NbAu4 (space group I4/m), (110) surface, 13.5 Å film by r²SCAN+D3(BJ)+SOC → WF 5.16 eV
rock-salt plutonium telluride, (110) surface, 8.7 Å thick by HSEsol (remark: doubtful: this k-mesh is coarse for a metal) → WF 3.31 eV